Crystal & Symmetry & Case & Method & Remark & Result \\
\hline
SiSe2 & I-42d & at 6 GPa & r2SCAN & - & hole effective mass (harmonic mean over directions) 0.418 m₀ \\
Bi$_2$OS$_2$ & P4/nmm, No. 129 & -1.5% biaxial strain in the (001) plane & r2SCAN+D3(BJ) & - & hole effective mass (harmonic mean over directions) 0.195 m₀; ΔE vs. the undeformed cell 6.421 meV atom⁻¹; average in-plane stress (σ$_{xx}$ + σ$_{yy}$)/2 (tensile > 0) -3.080 GPa \\
Mg$_2$Cd$_2$SeTe$_3$ & P3m1, No. 156 & - & r2SCAN & - & hole effective mass (harmonic mean over directions) 0.363 m₀ \\
Ca$_2$CdSbBi & Cmc2$_1$, No. 36 & - & r2SCAN & - & hole effective mass (harmonic mean over directions) 0.134 m₀ \\
Zn$_3$HgS$_4$ & P3m1, No. 156 & +2% biaxial strain in the (0001) plane & GLLB-SC & - & hole effective mass (harmonic mean over directions) 0.498 m₀ \\
HgPb$_5$Se$_3$Te$_3$ & P3m1, No. 156 & - & PBEsol & - & hole effective mass (harmonic mean over directions) 0.349 m₀ \\
C$_5$H$_3$BrN$_2$Te$_2$ & P1, No. 1 & at 4 GPa & rVV10 & - & hole effective mass (harmonic mean over directions) 0.292 m₀ \\
Zn$_2$CsI$_5$ & C2, No. 5 & - & AM05 & doubtful & hole effective mass (harmonic mean over directions) 1.014 m₀ \\
Zn$_3$Mg$_2$S$_2$Se$_3$ & Imm2, No. 44 & +1% biaxial strain in the (010) plane & PBEsol & - & hole effective mass (harmonic mean over directions) 0.420 m₀; ΔE vs. the undeformed cell 1.538 meV atom⁻¹; average in-plane stress (σ$_{xx}$ + σ$_{yy}$)/2 (tensile > 0) 1.096 GPa \\
Mg$_6$S$_5$Te & C2, No. 5 & - & r2SCAN & doubtful & hole effective mass (harmonic mean over directions) 1.041 m₀ \\
C$_4$H$_6$N$_2$S$_2$Sn & Pmmn, No. 59 & at 2 GPa & r2SCAN+rVV10+SOC & doubtful & hole effective mass (harmonic mean over directions) 2.731 m₀ \\
HfSn2S4Se2 & C2/m & - & r2SCAN+D3(BJ) & doubtful & hole effective mass (harmonic mean over directions) 0.729 m₀ \\
InGa7Se7S & P3m1 & +2% biaxial strain in the (0001) plane & PBEsol+D3(BJ) & - & hole effective mass (harmonic mean over directions) 0.189 m₀ \\
Pb4SnSe2Te3 & I4mm & - & PBEsol & - & hole effective mass (harmonic mean over directions) 0.180 m₀ \\
Ca2LaCuSe4 & Cmmm & - & PBEsol & doubtful & hole effective mass (harmonic mean over directions) 0.628 m₀ \\
BiInNa$_2$I$_6$ & R3, No. 146 & - & LDA & - & hole effective mass (harmonic mean over directions) 0.504 m₀ \\
LiAgIn2Se4 & I-4 & +2% biaxial strain in the (100) plane & PBEsol & - & hole effective mass (harmonic mean over directions) 0.249 m₀; ΔE vs. the undeformed cell 2.474 meV atom⁻¹; average in-plane stress (σ$_{xx}$ + σ$_{yy}$)/2 (tensile > 0) 0.740 GPa \\
Mn$_2$PbF$_6$ & P$\bar{3}$1m, No. 162 & on the lattice of PbCo2F6 & r2SCAN & doubtful & hole effective mass (harmonic mean over directions) 3.116 m₀ \\
MgGaAlO$_4$ & R3m, No. 160 & - & PBEsol & doubtful & hole effective mass (harmonic mean over directions) 1.041 m₀ \\
Ca$_2$Cs$_4$Cl$_4$IBr$_3$ & Amm2, No. 38 & +1% uniaxial strain along [010], other dimensions held & PBEsol & doubtful & hole effective mass (harmonic mean over directions) 1.587 m₀ \\
C7H5NS5 & P-1 & -1% uniaxial strain along [100] & r2SCAN+D3(BJ) & doubtful & hole effective mass (harmonic mean over directions) 1.707 m₀ \\
Rb$_2$GeClBr$_5$ & I4mm, No. 107 & - & HSE06 & doubtful & hole effective mass (harmonic mean over directions) 1.212 m₀ \\
BAlN$_2$ & Pca2$_1$, No. 29 & +3% biaxial strain in the (001) plane, other dimensions held & LDA & - & hole effective mass (harmonic mean over directions) 0.684 m₀ \\
C$_2$H$_6$S$_2$ & P2$_1$2$_1$2$_1$, No. 19 & +1.5% shear strain between [100] and [010] & r2SCAN+D3(BJ) & - & hole effective mass (harmonic mean over directions) 3.663 m₀; ΔE vs. the undeformed cell 0.126 meV atom⁻¹; σ$_{shear}$ 0.084 GPa \\
SbGaO$_3$ & Cm, No. 8 & - & LDA & doubtful & hole effective mass (harmonic mean over directions) 1.495 m₀ \\
Ca2MgSi2Se7 & P-421m & - & r2SCAN & - & hole effective mass (harmonic mean over directions) 2.753 m₀; median of the optical transition energies 6.133 eV \\
YYbO$_4$ & Cm, No. 8 & - & PBEsol & doubtful & hole effective mass (harmonic mean over directions) 1.915 m₀ \\
Zn$_2$HgMgO$_4$ & I$\bar{4}$2m, No. 121 & - & PBEsol & doubtful: the gap is so narrow that the bands may be inverted & hole effective mass (harmonic mean over directions) 0.270 m₀ \\
Rb2TeCl4Br2 & I4/mmm & - & PBEsol & - & hole effective mass (harmonic mean over directions) 1.233 m₀ \\
cubic YOH & F$\bar{4}$3m, No. 216 & - & PBEsol+U+SOC & - & hole effective mass (harmonic mean over directions) 1.716 m₀ \\
RuN$_3$O$_3$Cl & P6$_3$mc, No. 186 & - & mTASK & - & hole effective mass (harmonic mean over directions) 2.586 m₀ \\
tetragonal tungsten bronze Nb$_5$LaK$_2$O$_{15}$ & P4/mbm, No. 127 & - & BEEF-vdW & - & hole effective mass (harmonic mean over directions) 2.330 m₀ \\